Task: estimate the optB88-vdW//r²SCAN+rVV10 result for the reaction MoO(OH)(acac)2* + H2 → MoHO(acac)2* + H2O on AlN(0001), with NH2 on three in four of the top Al atoms and NH3 on the rest, carrying the product of N-H* + MoO2(acac)2 → N-MoO(OH)(acac)2* (lateral cell area: 1.00 nm²) (remark: not checked against measurements; the polar slab has an unscreened field; the precursor's own reaction is doubtful; the reference surface relaxed to a lower form).
Answer: transition-state energy (relative to the separated reactants) 1.69 eV, reaction energy (from the separated reactants to the adsorbed products) 0.23 eV, reaction energy (from the separated reactants to the separated products) 0.86 eV and desorption energy of the gaseous product 0.63 eV

Task: estimate the r²SCAN+rVV10 result for MoO2Cl2 adsorbed on a full inhibitor layer of butanethiol (bound by BuSH → C4H9S* + H*; 4.4 per nm²) on bare NiSi(010), in the setting Pnma, whose b is the shortest axis (1.13 nm² cell) (remark: not checked against measurements; the slab has a lower form).
Answer: molecular adsorption energy (negative if bound) -0.87 eV

Q: What does transition-state theory on optB88-vdW//r²SCAN+rVV10 give for bis(ethylcyclopentadienyl)ruthenium adsorbed on a full inhibitor layer of thiophene (bound by thiophene → C4H3S* + ½ H2; 4.7 per nm²), less one molecule per cell, on pristine Cu(111) (1.48 nm² supercell, gas pressure 10 Pa) (remark: not checked against measurements; with estimated vibrations)?
A: The log10 of the equilibrium fractional coverage by the intact molecule, ignoring reactions (250 °C) is -4.5.

Q: What does transition-state theory on optB88-vdW//r²SCAN+rVV10 give for bis(tert-butylimido)bis(dimethylamido)molybdenum adsorbed on OH-terminated wz-CoO(0001), 5.7 bridge-bonded OH per nm², a model for cobalt's native oxide (1.40 nm² supercell, gas pressure 10 Pa) (remark: not checked against measurements; this method nearly closes the oxide's gap)?
A: The log10 of the equilibrium fractional coverage by the intact molecule, ignoring reactions (250 °C) is -2.7.